Computed values

| crystal | system | functional | remark | distance from the attacked B to the leaving O [Å] | distance from the attacked B to the molecule's Br [Å] | distance from the molecule's Br to the transferred H [Å] | distance from the leaving O to the transferred H [Å] |
|---|---|---|---|---|---|---|---|
| borophosphosilicate glass with three B and two P to 14 Si (modelled as Si28B6P4O75) | reaction B-O + HBr → B-Br + H-O of one molecule with one B-O bond, at one 1.38 Å bond picked for a low transition state, with the attacked B bonded to 3 O, and the leaving O to 1 B and 1 Si at an angle of 127° to the bond, with the molecule beside it, before it reacts | r2SCAN+rVV10 | the glass is a bond-switching model | 1.38 | 4.58 | 1.49 | 5.48 |